Computed values

(110) Fe3Pd2Pt surface [P4/mmm], 7.7 Å slab by PBEsol (remark: doubtful: it includes the strain energy of another functional's geometry) => specific surface energy 2.5 J m-2